| compound | space group | case | functional | result |
|---|---|---|---|---|
| LiInHf2O6 | R3 | uniaxially strained by +2% along [0001] | PBEsol | V/N 12.2 Å³ per atom |
| CuPt-ordered In0.5Ga0.5As | R3m | - | PBEsol | V/N 25.5 Å³ per atom |
| rutile NbO2 | P42/mnm | - | vdW-DF2 | average DOS within approximately ±0.2 eV of the Fermi level 0.617 states/eV per atom; energy relative to the C2/m phase -10.41 meV atom⁻¹ |
| alpha-MoSi2 | I4/mmm | - | PBEsol | average DOS within approximately ±0.2 eV of the Fermi level 0.086 states/eV per atom |
| Cs2TlBiI6 | Fm-3m | - | HSE06@PBE | calculated smallest direct gap 1.778 eV |
| EuBi2O4Br | P4/mmm | - | PBE | net magnetization 0.75 μ_B/atom |
| ReMnAl2Pb2 | P-4m2 | on the lattice of ReMnAl2Sn2 | PBEsol | mean distance to the closest neighbouring atom 2.604 Å; average distance from the Pb site to its 10 nearest neighbors 2.954 Å |
| ordered Ge1.5Si1.5N4 | Pm | -1.5% biaxial strain in (100), no Poisson relaxation | SevenNet-l3i5 (machine-learned potential) | strain energy 7.611 meV atom⁻¹; mean biaxial stress (tension positive) -7.176 GPa |